HP2-silicon(IV) sulfide in P21/c, Si interstitial (Si_{i}); r2SCAN with HSE06 band edges; transition level above valence band (+4/+2): 0.15 eV; transition level below conduction band (+4/+2): 3.71 eV; transition level above valence band (+2/0): 1.77 eV; transition level below conduction band (+2/0): 2.09 eV; transition level above valence band (0/-1): 2.94 eV; transition level below conduction band (0/-1): 0.92 eV
(100)-oriented Sr3Cu2Ga4 surface in C2/m, top layer Cu, then Ga and, on the other side, top layer Sr, then Ga; r2SCAN meta-GGA; mean surface energy: 0.84 J/m²; mean tensile surface stress averaged over directions: 0.0 N/m
Mg4TeSe2S in P-4m2, (001) surface, ending in half a plane of Te over Mg, from the bulk band edges; HSE06 hybrid DFT; electron affinity: 4.6 eV
(010)-oriented orthorhombic AIS surface, top layer AgInS2, then AgInS2; r2SCAN meta-GGA; outer atoms move out from slab middle (Ag): -0.55 Å; outer atoms move out from slab middle (In): -0.61 Å
LiCe2Br6 in C2/m; r2SCAN+rVV10; magnetic moment: 0.3 μB per atom
cubic Y2O3 in Ia-3, Al on Y's site; HSE06 hybrid DFT; transition level above valence band (+2/+1): 0.62 eV; transition level below conduction band (+2/+1): 5.04 eV; transition level above valence band (+1/0): 0.87 eV; transition level below conduction band (+1/0): 4.79 eV; transition level above valence band (0/-1): 5.31 eV; transition level below conduction band (0/-1): 0.35 eV
AlN (aluminium nitride), C-vacancy pair (C_{N}–V_{Al}); r2SCAN meta-GGA (remark: C_N–v_Al(+2) can rearrange into a lower defect; C_N–v_Al(+2) may not be converged; C_N–v_Al can rearrange into a lower defect; v_Al can rearrange into a lower defect); binding energy (positive if they attract) (C_N(+1) + v_Al(+1) → C_N–v_Al(+2)): 4.88 eV
(100)-oriented CaSc2S4 surface in Pnma, top layer Ca, then S; r2SCAN meta-GGA; surface energy: 0.6 J/m²
YZnAsO in P4/nmm, Zn vacancy, in the growth that favours it most; r2SCAN with HSE06 band edges (remark: further charges may be stable); formation energy with Fermi level at valence band top (charge +2): 1.88 eV; formation energy with Fermi level at valence band top (charge 0): 1.41 eV; formation energy with Fermi level at valence band top (charge -2): 1.48 eV
Rh6Sn5B2 in P-62m, (10-10) surface, ending in Sn over Sn and 2 Rh; r2SCAN meta-GGA; surface energy: 1.2 J/m²
Ba(NO3)Cl in Pnma, Dy on Ba's site, in equilibrium with the phases into which the crystal would decompose; r2SCAN with HSE06 band edges (remark: further charges may be stable); formation energy with Fermi level at valence band top (charge +1): 0.59 eV; formation energy with Fermi level at valence band top (charge 0): 4.29 eV; formation energy with Fermi level at valence band top (charge -1): 7.79 eV
(VxAl1−x)2O3 (x = 0.375) in C2/c, random-alloy phase; HSE06 hybrid DFT; calculated band gap: 2.8 eV